formula, functional, remark, activation energy relative to the separately adsorbed reactants [eV]
"conversion of surface-bound cyclo[C(CH₂CH₃)(O)CCHCHCH] to cyclo[C(CH₂CH₃)(O)CCCHCH] by O adatoms, with OH* as co-product, on Ru(101̄5)", rev-vdW-DF2, this method missed its lab check, 1.54
CH₃CNCH* + O* -> CH₂CNCH* + OH* on Ir (111), RPBE//rev-vdW-DF2, -, 1.19
Rh(CH₂CHCH₂)* + O* -> Rh(CH₂CHCH)* + OH* on Rh (111), r²SCAN+rVV10//rev-vdW-DF2, the same calculation in rev-vdW-DF2 missed its lab check; the slab's lower magnetic state isn't used, 1.38
MoO₂Cl₂* + Zn* -> MoO₂Cl* + ZnCl* on Mo (110), r²SCAN+rVV10//rev-vdW-DF2, "the same calculation in rev-vdW-DF2 missed its lab check; only an estimate, as no saddle converged", 0.89
"conversion of surface-bound cyclo[CH(O)CH₂CH₂CHCHCH₂CH₂CH] to cyclo[C(O)CH₂CH₂CHCHCH₂CH₂CH] by O adatoms, with OH* as co-product, on Cu(111)", optB88-vdW//rev-vdW-DF2, the same calculation in rev-vdW-DF2 missed its lab check, 0.93
WHCl₅* + H* -> WCl₅* + H₂* on W (110), RPBE//rev-vdW-DF2, "a pose with a barely broken bond is lower; only an estimate, as no saddle converged", 1.67